* FeCoS₂ [P4̄m2, tetragonal], cell parameters taken from MnCoS₂: LDA softest optical mode frequency at q = 0 (negative if unstable) 242.5 cm⁻¹
* Ca2LiO2Br [R-3m]: PBEsol softest optical mode frequency at q = 0 (negative if unstable) 70.67 cm⁻¹, average ε∞ 3.444, zero-frequency electronic refractive index (directional average) 1.856, birefringence (ne − no) -0.111
* V₄Cr [R3̄m, rhombohedral], at 12 GPa: PET-OMAD-S (machine-learned potential) softest optical mode frequency at q = 0 (negative if unstable) 201.7 cm⁻¹
* Cd₈SSe₇ [P3m1, trigonal]: r2SCAN softest optical mode frequency at q = 0 (negative if unstable) 17.12 cm⁻¹, κl,avg (300 K) 5.728 W m⁻¹ K⁻¹, lattice thermal conductivity perpendicular to the c axis at 300 K 5.852 W m⁻¹ K⁻¹, phonon thermal conductivity along the c-axis at 300 K 5.481 W m⁻¹ K⁻¹, κl,avg (300 K, no isotope scattering) 5.847 W m⁻¹ K⁻¹
* BiCuSeO [P4/nmm, tetragonal], at 3 GPa: PBEsol softest optical mode frequency at q = 0 (negative if unstable) 61.20 cm⁻¹
* V₃Co₄Zn [R3̄m, rhombohedral]: MACE-MPA-0 (machine-learned potential) softest optical mode frequency at q = 0 (negative if unstable) 92.84 cm⁻¹
* ScPt₂Zn₃ [P6/mmm, hexagonal]: PET-MAD-S 1.6 (machine-learned potential) softest optical mode frequency at q = 0 (negative if unstable) -27.50 cm⁻¹
* Sc₆Al₂O [Fm3̄m, cubic]: PBEsol softest optical mode frequency at q = 0 (negative if unstable) 106.0 cm⁻¹
* SrBe₂As₂ [I4/mmm, tetragonal]: PET-MAD-S 1.6 (machine-learned potential) softest optical mode frequency at q = 0 (negative if unstable) 97.10 cm⁻¹
* Hf₂CrAuC [P4/mmm, tetragonal], at 4 GPa: SevenNet-0 (machine-learned potential) softest optical mode frequency at q = 0 (negative if unstable) -65.78 cm⁻¹
* Sr₂Sc₂O₅ [P4/mmm, tetragonal]: PBEsol softest optical mode frequency at q = 0 (negative if unstable) -46.44 cm⁻¹, average ε∞ 4.323, zero-frequency electronic refractive index (directional average) 2.079, birefringence (ne − no) -0.052
* Nb4Au3 [P6/mmm], on the lattice of Nb4Cu3: HSE06 softest optical mode frequency at q = 0 (negative if unstable) 29.73 cm⁻¹
* Ti5NbC2N4 [Amm2]: MACE-MPA-0 (machine-learned potential) softest optical mode frequency at q = 0 (negative if unstable) 159.1 cm⁻¹
* nickel metasilicate [R3c, rhombohedral]: PET-OMat-S (machine-learned potential) softest optical mode frequency at q = 0 (negative if unstable) 209.2 cm⁻¹
* Nb₃Co₂Al₃ [P6̄2m, hexagonal], cell parameters taken from Nb₃Co₂In₃: PBEsol softest optical mode frequency at q = 0 (negative if unstable) 102.9 cm⁻¹
* In₄Al₂As₃Sb₃ [P3m1, trigonal]: MACE-MPA-0 (machine-learned potential) softest optical mode frequency at q = 0 (negative if unstable) 24.40 cm⁻¹